Formula	Symmetry	System	Method	Calculated band gap [eV]	experiment
SrMgPd	Pnma	-	DFT-HSE06	0.00	-
hexagonal CrRu3	P6_3/mmc	(0001) facet, thickness t = 4.2 Å	DFT-PBEsol	0.00	-
triclinic ordered ReS1.5Se0.5	P-1	2D sheet, 1 monolayer	N12-SX	1.84	-
Zr2WVC4	-	thin film exposing the (11-20) face, t ≈ 8 Å, outermost Zr atoms replaced with Ta	DFT-HSE06	0.00	-
monoclinic Al2Se5	Cc	-	HSE06+D3	2.62	-
hexagonal Fe3Al2Ge	P6_3/mmc	(10-10) facet, thickness t = 4.2 Å	HSEsol	0.00	-
rhombohedral V2GaC	R-3m	-	BLYP	0.00	-
tetragonal Au2AgAl	P4/mmm	(110) facet, thickness t = 6.6 Å	AM05	0.00	-
cubic KBaHgSb	F-43m	-	MN15-L	0.91	-
tetragonal Ru2NiAl2	I4mm	(110) facet, thickness t = 6.2 Å	HSE12	0.00	-
FeB-type zirconium monogermanide	-	(110) facet, thickness t = 5.1 Å	DFT-PBEsol	0.00	bulk ZrGe (Pnma): band gap 0 eV (metallic, no gap)
monoclinic ordered In0.7Ga0.1Al0.2P0.6As0.4	C2	-	SG4	0.70	-
Sc4Pt2CuZn	R-3m	-	HISS	0.00	-
WAl	-	thin film exposing the (001) face, slab thickness ca. 12 Å, Miller indices {100} in the underlying cubic lattice, Cu substitution at the outermost Al positions	DFT-HSE06	0.00	-
Hf3Al2	-	thin film exposing the (100) face, t ≈ 11 Å, outermost Al atoms replaced with In	DFT-HSE06	0.00	-
HCoOCl	P63mc	(11-20) surface, 6.6 Å film	HISS	5.54	-
orthorhombic Nb6Mo5Mn	Immm	(001) facet, thickness t = 13.4 Å	HISS	0.00	-
orthorhombic Nb3Ru	Cmcm	(001) facet, thickness t = 9.0 Å	DFT (LDA)	0.00	-
monoclinic K4AgAu3Zr2S8	C2	-	DFT-r2SCAN	1.59	-
tetragonal TaMn5Al4	P4/mmm	(110) facet, thickness t = 8.4 Å	DFT-HSE06	0.00	-
hexagonal Fe3Al2Si	P6_3/mmc	-	DFT-r2SCAN	0.00	-
tetragonal Mg2LaZn2	I4/mmm	(100) facet, thickness t = 6.5 Å	r²SCAN+SOC	0.00	-
monoclinic Hf3Zr2Ti2N7	C2/m	(001) facet, thickness t = 13.9 Å	OFR2	0.00	-
tetragonal Ti5MoZn4	P4/mmm	(110) facet, thickness t = 8.9 Å	HISS	0.00	-